Computed values

Within PBEsol ΔSCF on r²SCAN+rVV10 geometries, a C atom (bonded to 2 H, N and C; C-N 1.45 Å, C-C 1.53 Å) of intact adsorbed Hf(NEtMe)4 on clean TiN(100) (coverage 0.56 per nm²) (remark: its lab check passed, but had no case like this; the hole is probably overscreened in this small cell; a charge-transfer final state, so the main line may lie higher) is found to have a core-level C 1s binding energy (from the Fermi level, calibrated to one measured line) of 286.85 eV.